Computed values

According to HSE06 on r²SCAN geometries, a Ga atom (bonded to 4 O at 1.81 to 1.93 Å) in amorphous In-Ga-O with In:Ga = 1:2 (quenched structure 8, no defects) (remark: such values missed their lab check; a learned potential made the glass) has a quadrupole coupling C_Q of ⁷¹Ga of -27.7 MHz.